Simulation summary

Formula  Symmetry  System  Functional  Remark  Result  experimental value
orthorhombic magnesium orthovanadate  Cmce  under biaxial strain of +1% in the (100) plane  DFT-HSE06  -  calculated smallest valence-to-conduction band gap at the same k-point 4.950 eV  unstrained Mg3V2O8 (Cmce): optical gap = 3.85 eV (fundamental absorption boundary, optical absorption)
rhombohedral HgIn₄As₄S  R3m  -  DFT-r2SCAN  -  cell volume per atom 28 A^3/atom  -
trigonal intermetallic Co₃NiCu₈  P3̄m1  -  DFT-r2SCAN  without LO-TO splitting  highest Γ-point phonon frequency 274 cm⁻¹  -
Ti2HfN3  Immm  -  DFT-r2SCAN  -  mass per unit volume 8.511 g/cm^3; average nearest-neighbor distance ⟨dNN⟩ 2.139 Å; lattice parameter along the a axis 3.078 Å; b 4.346 Å; c lattice constant 9.223 Å; mean bond length between the Hf site and its 6 nearest neighbours 2.191 Å  -